Computed values

compound; symmetry; functional; misfit strain for the best symmetry-preserving match to Si(111) [%]; minimum coincidence cell area A_min on Si(111) (misfit ≤ 2%) [Å²]; misfit strain for the best simple symmetry-preserving match to Si(111) [%]; in-plane strain for the best simple epitaxial match to the silicon (111) substrate [%]
AlSiCN; P3m1, trigonal; DFT (r2SCAN); 7.9; 154; 24.6; 24.6